formula & symmetry & theory & calculated direct band gap with SOC [eV] \\
\hline
Bi1 Nb1 O8 Sc2 & Cmmm, #65 & DFT (r2SCAN) & 0.92 \\
Cs2 Li12 Te7 & P-3, #147 & r2SCAN+rVV10 & 2.97 \\
Cs2 La2 S3 Te1 & P3m1, #156 & r2SCAN+rVV10 & 2.13 \\
K6AlTe4Cl & P63mc & r2SCAN+rVV10 & 2.88 \\
As4 Ba3 O19 U2 & C2/c, #15 & DFT (r2SCAN) & 2.47 \\
C₁₀H₆Cl₆HgN₂ & P-4b2, #117 & r2SCAN+rVV10 & 3.32 \\
Cs1 Na1 O4 Os1 & I-4, #82 & DFT (r2SCAN) & 1.48 \\
K3 La1 O6 Sb2 & P-3m1, #164 & DFT (r2SCAN) & 3.73 \\
Cs2 Hf1 S6 Sc2 & C2/m, #12 & r2SCAN+rVV10 & 2.47 \\
Cd1 Cs2 Te2 & Ibam, #72 & r2SCAN+rVV10 & 2.25 \\
Tl2SeO4 & P212121 & DFT (r2SCAN) & 3.72 \\
BaWN3 & P2 & DFT (r2SCAN) & 1.53 \\